DFT results

aqueous-phase [CoCl(OH)(H2O)3], trigonal bipyramidal, quartet | B3LYP-D4/C-PCM with no outer waters | bond length from Co to Cl 2.332 Å | bond length from Co to hydroxide 1.909 Å | shortest bond length from Co to water 2.088 Å | longest bond length from Co to water 2.283 Å